First-principles data

r2SCAN+U gives Y3Al3Cr2O12 [Ia-3d] (remark: the magnetic order is undecided) a highest magnetic moment on any atom of 2.47 μ_B and a spontaneous magnetization of 0.31 T.